According to harmonic transition-state theory on optB88-vdW//rev-vdW-DF2, the fragmentation of surface-bound CH3OH into surface-bound CH3 and OH on the silicon-terminated (10-11) face of MoSi2 in its hexagonal form (remark: the same calculation in rev-vdW-DF2 missed its lab check on barriers; a structure isn't fully relaxed) has a log10 kf(200 °C) in s⁻¹ of 6.2, a log10 kf(300 °C) in s⁻¹ of 7.6, a log10 kf(400 °C) in s⁻¹ of 8.6, a log10(k_rev/s⁻¹) at 300 °C, per site at unit coverages of -8.2 and a log10 of the reactive sticking coefficient at 300 °C of -3.8. At the harmonic transition-state theory on r2SCAN+rVV10//rev-vdW-DF2 level, the elementary step AlCl3* + * → AlCl2* + Cl* on Rh(111) (remark: the same calculation in rev-vdW-DF2 missed its lab check on barriers; the slab's lower magnetic state isn't used) shows a log10 kf(200 °C) in s⁻¹ of 11.6, a log10 kf(300 °C) in s⁻¹ of 11.8, a log10 kf(400 °C) in s⁻¹ of 11.9, a log10(k_rev/s⁻¹) at 300 °C, per site at unit coverages of 9.5 and a log10 of the reactive sticking coefficient at 300 °C of 0.0. At the harmonic transition-state theory on RPBE//rev-vdW-DF2 level, the reaction Mo((CH3)3CN)2(N(CH3)2)2* + O* → Mo((CH3)3CN)2(CH3NCH2)(N(CH3)2)* + OH* on Mo(110) shows a log10 k_fwd (s⁻¹ per site, unit coverages) at 200 °C of -2.3, a log10 k_fwd (s⁻¹ per site, unit coverages) at 300 °C of 0.4, a log10 k_fwd (s⁻¹ per site, unit coverages) at 400 °C of 2.2 and a log10(k_rev/s⁻¹) at 300 °C, per site at unit coverages of -0.9. According to harmonic transition-state theory on optB88-vdW//rev-vdW-DF2, the reaction cyclo[C(CHC)CHCHCHCH]* → CHCHCHCHCCHC* on Ir(111) (remark: the same calculation in rev-vdW-DF2 missed its lab check on barriers) has a log10 kf(200 °C) in s⁻¹ of 0.1, a log10 kf(300 °C) in s⁻¹ of 2.4, a log10 kf(400 °C) in s⁻¹ of 4.0 and a log10 of the reverse rate constant in s⁻¹ at 300 °C of 3.0. According to harmonic transition-state theory on RPBE//rev-vdW-DF2, the dissociation of adsorbed AlH2(Me-amd) into adsorbed AlH2 and adsorbed Me-amd on Ru(0001) (Me-amd: N,N'-dimethylacetamidinate) has a log10 kf(200 °C) in s⁻¹ of -4.1, a log10 kf(300 °C) in s⁻¹ of -1.6, a log10 kf(400 °C) in s⁻¹ of 0.1, a log10(k_rev/s⁻¹) at 300 °C, per site at unit coverages of 10.6 and a log10 of the reactive sticking coefficient at 300 °C of 0.0. At the harmonic transition-state theory on optB88-vdW//rev-vdW-DF2 level, the reaction NH* + O* → OH* + N* on Si-terminated C54-TiSi2(111) (remark: the same calculation in rev-vdW-DF2 missed its lab check on barriers) shows a log10 k_fwd (s⁻¹ per site, unit coverages) at 200 °C of 8.1, a log10 k_fwd (s⁻¹ per site, unit coverages) at 300 °C of 9.0, a log10 k_fwd (s⁻¹ per site, unit coverages) at 400 °C of 9.6 and a log10(k_rev/s⁻¹) at 300 °C, per site at unit coverages of 11.9.